Simulation summary

Formula; Symmetry; System; Method; Highest power factor over relaxation time (300 K) [×10¹⁰ W/(m K² s)]; Highest power factor over relaxation time (600 K) [×10¹⁰ W/(m K² s)]; Highest power factor over relaxation time (900 K) [×10¹⁰ W/(m K² s)]
YAgP2S6; P-31c; holes; r2SCAN + SOC; 14; 20; 21